DFT results

[GGA-PBE] Sn3Ge7 (tin germanide) in No. 8: formation energy = 0.05 eV/atom